HSE06 predicts that the Li_i^{×} defect in ordered BeHg0.5Zn0.5S2 [Cm] (supercell size: 32 atoms) has a computed largest energy gap near the Fermi level of 1.551 eV, a computed energy of the lowest unoccupied state relative to the highest occupied state of 0.657 eV, a net μ_spin per cell of 1 μB and a largest on-site spin moment of 0.192 μB.